{"formula": "Ni2Si", "sg": "P-62m", "xc": "DFT (PBE)", "K0 [GPa]": 194, "measured": "Ni2Si (orthorhombic Pbnm, Pnma): bulk modulus 147 GPa (x-ray diffraction)"}
{"formula": "monoclinic Cu2SiSe3", "sg": "Cc, monoclinic", "xc": "r2SCAN+rVV10", "shear modulus [GPa]": 32, "E [GPa]": 83}
{"formula": "tetragonal yttrium copper oxide (Y2CuO4)", "sg": "I4/mmm, tetragonal", "xc": "r2SCAN linear response", "magnon bandwidth from linear-response theory [meV]": 581, "Weiss temperature from linear-response exchange parameters [K]": -210, "spin-wave velocity (linear response) [km/s]": 186.1, "mean-field T_N from linear-response exchange constants [K]": 515}
{"formula": "hexagonal AgCuIBr", "sg": "P63mc, hexagonal", "xc": "r2SCAN+rVV10", "formation energy per atom [eV atom⁻¹]": -0.30}
{"formula": "orthorhombic lithium niobium nitride (LiNbN2)", "sg": "Pnma, orthorhombic", "xc": "DFT (r2SCAN)", "calculated minimum direct energy gap [eV]": 1.65}
{"formula": "cubic NaTl2SbCl6", "sg": "Fm-3m, cubic", "xc": "HSEsol", "calculated band gap Eg [eV]": 3.54}
{"formula": "cubic titanium aluminum carbide (Ti3AlC)", "sg": "Pm-3m, cubic", "xc": "DFT (PBE)", "crystal density [g/cm^3]": 4.15, "energy relative to competing phases [meV/atom]": -17, "E_coh [eV atom⁻¹]": 6.03, "density of states at the Fermi level [per eV per atom]": 0.57}
{"formula": "rhombohedral cesium lanthanum cadmium telluride (CsLaCdTe3)", "sg": "R3m, rhombohedral", "xc": "DFT (r2SCAN)", "net magnetic moment μ [Bohr magnetons per atom]": 0.00}
{"formula": "monoclinic lithium cobalt indium oxide (Li2CoInO4)", "sg": "P2/c, monoclinic", "case": "pair: Co In", "xc": "a learned potential, in random cells that it relaxed and DFT didn't", "E_ord (MLIP energies, cells relaxed with the MLIP and not DFT) [meV/atom]": 9}
{"formula": "rhombohedral manganese chromium technetium oxide (MnCr2TcO6)", "sg": "R3, rhombohedral", "xc": "r2SCAN+U", "net magnetic moment μ [Bohr magnetons per atom]": 0.80}
{"formula": "tetragonal Na3AgCdOF4", "sg": "P4mm, tetragonal", "xc": "DFT (r2SCAN)", "calculated band gap Eg [eV]": 0.00}
{"formula": "trigonal YCuAsH", "sg": "P3m1, trigonal", "xc": "DFT (PBE)", "calculated minimum direct energy gap [eV]": 0.98}
{"formula": "monoclinic barium gadolinium cobalt oxide (Ba4Gd2Co2O11)", "sg": "C2, monoclinic", "xc": "DFT (r2SCAN)", "net magnetic moment μ [Bohr magnetons per atom]": 0.21}
{"formula": "Li2ZnO2", "sg": "P-3m1", "xc": "DFT (r2SCAN)", "cell volume per atom [Å3/atom]": 8.6}
{"formula": "tetragonal sodium strontium tantalum oxide (NaSrTaO4)", "sg": "P4/nmm, tetragonal", "xc": "hybrid DFT (HSE06)", "calculated minimum direct energy gap [eV]": 3.88, "crystal density [g/cm^3]": 6.02, "energy relative to competing phases [meV/atom]": 43}
{"formula": "WNCl3", "sg": "P42nm", "xc": "r2SCAN+U+rVV10", "cell volume per atom [Å3/atom]": 22.5}